## amorphous InGaO_x (In/Ga = 3/1), In atom (bonded to 6 O; 3.54 Å from the defect) at an O vacancy holding one H (charge +1; as H on metal; the missing O was bonded to 3 In and 1 Ga; nearest metals Ga at 2.0 Å, In at 2.1 Å, In at 2.2 Å, In at 2.4 Å and In at 3.6 Å)
r2SCAN results
remark: such values missed their lab check, which had only other elements; a learned potential made the glass; the sign means little, as η is near 1
quadrupole coupling C_Q of ¹¹⁵In: 212 MHz
field-gradient asymmetry η: 0.92